Calculated properties

formula	symmetry	system	method	remark	result	experimental value
K₅Ba₂Sb₃	I4/mmm, tetragonal	-	LDA	-	average volume per atom 41 Å^3/atom	-
A15 tantalum	-	(001) surface, 3.3 Å thick film	PBE+rVV10L	doubtful: it includes the strain energy of another functional's geometry	specific surface energy 3.0 J/m2	Ta (bcc, Im-3m): mean surface energy 2.8 J/m²
rutile magnesium fluoride	-	(001) surface, 10.7 Å thick film	PBEsol	-	E_vac − E_VBM 7.8 eV	-
D03 Mn₃Ga	-	-	LDA	not the ground state	computed band gap 0.0 eV	Mn3Ga (tetragonal DO22, I4/mmm): band gap 0 eV (a metal, no gap)
ordered In₀.₅Ga₀.₅Se	R3m, rhombohedral	isolated sheet, 2 ML	PBE+D3(BJ)	-	computed minimum direct band gap 1.093 eV	-
La4Y2O9	C2/m	(001) surface, 8.8 Å film	WC	-	computed minimum direct band gap 4.100 eV	-
MnCoSn₂O₆	R3, rhombohedral	-	PBE+U	not the ground state; doubtful: it includes the strain energy of another functional's geometry	energy of mixing ΔE_mix (reference states: MnSnO₃ and CoSnO₃, both in space group R3c) 0.121 meV/atom	-
MnPt₃	-	(111)-cut slab, approximately 9 Å thick, with Ta on the outermost Mn sites	PBEsol	-	avg. NN distance r_NN 2.671 Å; separation of the outermost nuclei along the surface normal 6.853 Å; distance from a substituted site to the nearest host atom in the film 2.656 Å	-
tantalum phosphide (TaP)	P6̄m2, hexagonal	(112̄0) surface, 11.5 Å thick film	LDA	-	work function φ 4.4 eV	-
titanium nitride (TiN)	-	Pb_Ti, site fraction 1/16	PBE	-	electronic DOS in a window of about ±0.4 eV centered on the Fermi energy 0.391 states/eV per atom	-
CoNi2Al3	P-3m1	neutral Ni vacancy, 36-atom cell	PBE	-	electronic DOS in a window of about ±0.4 eV centered on the Fermi energy 0.559 states/eV per atom	-
Ni2Si	Fm-3m	(110) surface, 13.2 Å film	PBE	-	electronic DOS in a window of about ±0.2 eV centered on the Fermi energy 0.575 states/eV per atom	-
SnSi₂O₆	C2, monoclinic	Ga_Sn, site fraction 1/4	PBEsol	-	lattice constant a 9.159 Å; unit-cell parameter b 4.883 Å; c 5.656 Å; mean dopant-site bond length (CN = 4) 1.827 Å; atomic volume change ΔΩ/Ω_0 -0.736 %	-
ordered InSe₀.₅S₀.₅	P3̄m1, trigonal	isolated sheet, 3 ML	PBEsol+D3	-	computed minimum direct band gap 0.919 eV	-
CrNiTe₂	Imm2, orthorhombic	-	SevenNet-l3i5 (machine-learned potential)	-	E_f -0.1 eV atom⁻¹	-
BiSb₅Te₉	P1, triclinic	-	r2SCAN+D3(BJ)	-	lattice constant a 4.296 Å; unit-cell parameter b 10.64 Å; c 11.38 Å	-